Y10O9(O2)6 (space group C2/m)
functional: r²SCAN+rVV10
energy of formation: -3.15 eV per atom

BaTeSe (space group Cc)
functional: r²SCAN+rVV10
energy of formation: -1.50 eV per atom

TiCd2 (space group C2/m)
functional: r²SCAN+rVV10
energy of formation: 0.06 eV per atom

Ca3MgS4 (space group R-3m)
functional: DFT (r2SCAN)
energy of formation: -2.25 eV per atom

Th3Sc3Zr4Pt7Au3Pb7Sn3 (space group R3m)
functional: r²SCAN+rVV10
energy of formation: -0.90 eV per atom

Sr3In2O5Cl2 (space group Cmc21)
functional: r²SCAN+rVV10
energy of formation: -2.57 eV per atom

Ga2Mo3O12 (space group R-3)
functional: r²SCAN+U
energy of formation: -1.98 eV per atom

Na23AuSi12O36 (space group P1)
functional: hybrid DFT (HSE06)
energy of formation: -2.37 eV per atom